Fe3Al2 in Fdd2 | MEAM (force field) (remark: without LO-TO splitting) | highest zone-center phonon frequency 332 cm-1
Ta3C in Cmcm | PET-OMat-S (machine-learned potential) (remark: without LO-TO splitting) | highest zone-center phonon frequency 473 cm-1